Simulation summary

1. platinum(IV) selenide, 2D form, uniaxially strained in-plane by +1%, normal to a shortest lattice vector: GGA-PBEsol ionization energy 5.70 eV
2. ordered Cd₀.₅Mg₀.₅Cl₂, 2D form, +1.6% in-plane biaxial strain: HSE ionization energy 8.96 eV
3. ordered AlTe₀.₂₅Se₀.₂₅S₀.₅, 2D form: LAK (remark: doubtful) ionization energy 5.69 eV
4. ordered In₀.₅Ga₀.₅Se, 2D form, uniaxially strained in-plane by -1.6%, normal to a shortest lattice vector: SCAN (remark: doubtful) ionization energy 6.09 eV
5. ordered Cd₀.₅Hg₀.₅Br₂, 2D form: PBE+D3 ionization energy 7.06 eV
6. InS, sheet, -1.6% uniaxial strain in its plane, at right angles to a shortest lattice vector: PBE+D2 ionization energy 6.39 eV
7. PtPdSe₂S₂, 2D form: GGA-PBE (remark: doubtful) ionization energy 5.70 eV
8. PdSeO3, sheet: HSE06@PBE ionization energy 6.45 eV
9. WSTe, 2D form, -1% in-plane biaxial strain: PBE0@PBE (remark: doubtful) ionization energy 4.97 eV
10. tungsten(IV) telluride, 2D form: GGA-PBEsol ionization energy 4.70 eV
11. In3GaSe3S, sheet, -2.4% biaxial strain in its plane: HSE06@PBE (remark: doubtful) ionization energy 6.26 eV
12. dicopper sulfate, 2D form: BLYP ionization energy 5.37 eV
13. zinc aluminum sulfide, 2D form: rev-vdW-DF2 ionization energy 5.07 eV
14. LaYGeI₂, 2D form, -1.5% in-plane biaxial strain: HSE06@PBE (remark: doubtful) ionization energy 4.90 eV
15. PbO, sheet: rSCAN ionization energy 4.98 eV
16. ordered Sb₂S₀.₅Se₂.₅, 2D form: HSE06@PBE ionization energy 5.52 eV
17. germanium(II) iodide, 2D form, at the lattice parameters of SnI₂: HSE ionization energy 6.85 eV
18. BiCl3, sheet, +0.8% uniaxial strain in its plane, at right angles to a shortest lattice vector: revPBE ionization energy 7.74 eV
19. GaTe, sheet, +0.5% biaxial strain in its plane: GGA-PBEsol ionization energy 5.05 eV
20. cobaltous bromide, 2D form, +3% in-plane biaxial strain: MS2 ionization energy 6.73 eV
21. MoSSe, 2D form: GGA-PBE (remark: doubtful) ionization energy 5.29 eV
22. GeBi₂Te₄, 2D form: HSE06@PBE (remark: doubtful) ionization energy 4.85 eV
23. molybdenum(IV) selenide, 2D form, at the lattice parameters of MoS₂: GGA-PBEsol ionization energy 5.35 eV
24. Zr₃SeS₅, 2D form: MS2 ionization energy 6.52 eV